First-principles data

AlSb (F-43m), Ir on Al's site, with the pure elements as reservoirs
functional: HSE06
remark: a hybrid suits this metal reservoir poorly; not checked against measurements
defect formation energy E^f for a mid-gap Fermi level: 2.41 eV
q minimizing the formation energy E_f(q) at EF = Eg/2 above the VBM: 0.00 e
formation energy at the VBM for charge state +1: 1.95 eV
formation energy at the VBM for charge state 0: 2.41 eV
formation energy at the VBM for charge state -1: 3.33 eV
formation energy at the VBM for charge state -2: 4.68 eV

CaF₂ (Fm3̄m, no. 225), point defect Ptᵢ, each chemical potential set to the energy per atom of the pure element
functional: r²SCAN with HSE06 band edges
remark: a lower state may be missing; not checked against measurements
defect formation energy E^f for a mid-gap Fermi level: 6.50 eV
q minimizing the formation energy E_f(q) at EF = Eg/2 above the VBM: 0.00 e

CdMg₃Te₄ (P4̄3m, no. 215), point defect Ca_Cd, ordered compound, μi set to the pure elements
functional: r²SCAN+rVV10 with HSE06 band edges
remark: not checked against measurements
defect formation energy E^f for a mid-gap Fermi level: -1.93 eV
q minimizing the formation energy E_f(q) at EF = Eg/2 above the VBM: 0.00 e

ZnMgO₂ (Pmc2₁, no. 26), point defect Cd_Mg, ordered compound, μi set to the pure elements
functional: r²SCAN with HSE06 band edges
remark: not checked against measurements
defect formation energy E^f for a mid-gap Fermi level: 3.58 eV
q minimizing the formation energy E_f(q) at EF = Eg/2 above the VBM: 0.00 e

ordered inverse spinel SnZn₂O₄ (P4₁22, no. 91), point defect Sr_Zn, 4c site, 4 oxygen neighbours, average distance 1.99 Å, chemical potentials fixed at the pure-element values
functional: rev-vdW-DF2 with HSE06 band edges
remark: not converged with the cell's size; not checked against measurements
defect formation energy E^f for a mid-gap Fermi level: -2.11 eV
q minimizing the formation energy E_f(q) at EF = Eg/2 above the VBM: 0.00 e

zinc-blende CdTe (F4̄3m, no. 216), point defect Pb_Cd, each chemical potential set to the energy per atom of the pure element
functional: rev-vdW-DF2 with HSE06 band edges
remark: not checked against measurements
defect formation energy E^f for a mid-gap Fermi level: 0.96 eV
q minimizing the formation energy E_f(q) at EF = Eg/2 above the VBM: 0.00 e

Zn₃MgSe₄ (P4̄3m, no. 215), point defect Kᵢ, ordered compound, μi set to the pure elements
functional: r²SCAN with HSE06 band edges
remark: a lower state may be missing; not checked against measurements
defect formation energy E^f for a mid-gap Fermi level: 0.96 eV
q minimizing the formation energy E_f(q) at EF = Eg/2 above the VBM: 1 e

Aurivillius-phase SrBi2Ta2O9 (Cmc21), B on O's site, on the 8b site with 1 Ta neighbours at a mean 1.89 Å, with the pure elements as reservoirs
functional: HSE06
remark: an unsure finite-size correction; a lower state may be missing; not checked against measurements
defect formation energy E^f for a mid-gap Fermi level: -2.77 eV
q minimizing the formation energy E_f(q) at EF = Eg/2 above the VBM: 5 e
formation energy at the VBM for charge state +5: -12.16 eV

tetragonal TiPbO₃, point defect Be_Pb, each chemical potential set to the energy per atom of the pure element
functional: rev-vdW-DF2 with HSE06 band edges
remark: not checked against measurements
defect formation energy E^f for a mid-gap Fermi level: -1.44 eV
q minimizing the formation energy E_f(q) at EF = Eg/2 above the VBM: 0.00 e

GaAl7N8 (Cm), interstitial Pd, an ordered alloy, with the pure elements as reservoirs
functional: rev-vdW-DF2 with HSE06 band edges
remark: a lower state may be missing; not converged with the cell's size; not checked against measurements
defect formation energy E^f for a mid-gap Fermi level: 7.03 eV
q minimizing the formation energy E_f(q) at EF = Eg/2 above the VBM: 0.00 e

WO3 (P21/c), Ba on W's site, with the pure elements as reservoirs
functional: r²SCAN with HSE06 band edges
remark: not converged with the cell's size; not checked against measurements
defect formation energy E^f for a mid-gap Fermi level: 6.57 eV
q minimizing the formation energy E_f(q) at EF = Eg/2 above the VBM: 0.00 e

α-GeSe (Pnma, no. 62), point defect Nb_Ge, optimal growth conditions for doping, Nb at -2.13 eV and Ge at 0 eV on a chemical-potential scale where the pure elements are 0
functional: r²SCAN+rVV10 with HSE06 band edges
remark: not checked against measurements
defect formation energy E^f for a mid-gap Fermi level: 2.33 eV

alpha-TeO2 (P41212), Bi on Te's site, with the pure elements as reservoirs
functional: HSE06
remark: not checked against measurements
defect formation energy E^f for a mid-gap Fermi level: -0.70 eV
q minimizing the formation energy E_f(q) at EF = Eg/2 above the VBM: -1 e
formation energy at the VBM for charge state -1: 1.39 eV

monoclinic As₂Se₃, point defect Re_As, at the 4e position coordinated by 3 Se atoms, mean bond length 2.43 Å, using elemental reservoirs
functional: rev-vdW-DF2 with HSE06 band edges
remark: a lower state may be missing; not checked against measurements
defect formation energy E^f for a mid-gap Fermi level: 2.09 eV
q minimizing the formation energy E_f(q) at EF = Eg/2 above the VBM: 0.00 e

AlGa₇As₈ (F4̄3m, no. 216), point defect Sn_Ga, alloy with ordered site occupancy, 4a crystallographic site with 4 adjacent arsenic atoms, 2.46 Å away on average, μi set to the energy per atom of each pure element
functional: r²SCAN with HSE06 band edges
remark: not checked against measurements
defect formation energy E^f for a mid-gap Fermi level: 1.00 eV
q minimizing the formation energy E_f(q) at EF = Eg/2 above the VBM: 1 e

orthorhombic Sb₂Se₃ (Pnma, no. 62), point defect I_Se, 4c site, 3 antimony neighbours, average distance 2.76 Å, chemical potentials fixed at the pure-element values
functional: rev-vdW-DF2 with HSE06 band edges
remark: a lower state may be missing; not checked against measurements
defect formation energy E^f for a mid-gap Fermi level: 0.06 eV
q minimizing the formation energy E_f(q) at EF = Eg/2 above the VBM: 1 e

bixbyite In₂O₃ (Ia3̄, no. 206), point defect As_O, each chemical potential set to the energy per atom of the pure element
functional: rev-vdW-DF2 with HSE06 band edges
remark: an unsure finite-size correction; not checked against measurements
defect formation energy E^f for a mid-gap Fermi level: 2.96 eV
q minimizing the formation energy E_f(q) at EF = Eg/2 above the VBM: 5 e

B-Nb₂O₅ (C2/c, no. 15), point defect Ni_Nb, each chemical potential set to the energy per atom of the pure element
functional: rev-vdW-DF2 with HSE06 band edges
remark: not checked against measurements
defect formation energy E^f for a mid-gap Fermi level: 8.78 eV
q minimizing the formation energy E_f(q) at EF = Eg/2 above the VBM: -1 e

cubic Y₂O₃, point defect Fe_Y, Wyckoff site 8a, coordination number 6 with O ligands, mean distance 2.28 Å, each chemical potential equal to the energy per atom of the pure element
functional: HSE06
remark: a hybrid suits this metal reservoir poorly; not checked against measurements
defect formation energy E^f for a mid-gap Fermi level: 5.92 eV
q minimizing the formation energy E_f(q) at EF = Eg/2 above the VBM: 0.00 e
formation energy at the VBM for charge state +2: 4.40 eV
formation energy at the VBM for charge state +1: 5.01 eV
formation energy at the VBM for charge state 0: 5.92 eV
formation energy at the VBM for charge state -1: 9.22 eV

Al₂MgO₄ spinel, point defect Ce_Mg, each chemical potential set to the energy per atom of the pure element
functional: r²SCAN with HSE06 band edges
remark: not checked against measurements
defect formation energy E^f for a mid-gap Fermi level: 0.78 eV
q minimizing the formation energy E_f(q) at EF = Eg/2 above the VBM: 1 e

ScAl7N8 (Cm), Pd on Al's site, an ordered alloy, on the 2a site with 4 N neighbours at a mean 1.91 Å, with the pure elements as reservoirs
functional: r²SCAN with HSE06 band edges
remark: not checked against measurements
defect formation energy E^f for a mid-gap Fermi level: 6.78 eV
q minimizing the formation energy E_f(q) at EF = Eg/2 above the VBM: -1 e

rhombohedral AlLaO₃ (R3̄c, no. 167), point defect Nb_La, each chemical potential set to the energy per atom of the pure element
functional: rev-vdW-DF2 with HSE06 band edges
remark: not checked against measurements
defect formation energy E^f for a mid-gap Fermi level: 5.08 eV
q minimizing the formation energy E_f(q) at EF = Eg/2 above the VBM: 2 e

luzonite Ga3AlAs4 (P-43m), Y on Ga's site, an ordered alloy, with the pure elements as reservoirs
functional: rev-vdW-DF2 with HSE06 band edges
remark: not checked against measurements
defect formation energy E^f for a mid-gap Fermi level: -0.15 eV
q minimizing the formation energy E_f(q) at EF = Eg/2 above the VBM: 0.00 e

monoclinic As₂Te₃, point defect Ptᵢ, each chemical potential set to the energy per atom of the pure element
functional: rev-vdW-DF2 with HSE06 band edges
remark: a lower state may be missing; not checked against measurements
defect formation energy E^f for a mid-gap Fermi level: 0.27 eV
q minimizing the formation energy E_f(q) at EF = Eg/2 above the VBM: 0.00 e